Task: estimate the HISS result for the (010) surface of ScAgSnS3 (Cmcm) (6.8 Å film).
Answer: EA 3.22 eV